* MgPbS₂ in Pmmn: GGA-PBEsol computed minimum direct band gap 1.437 eV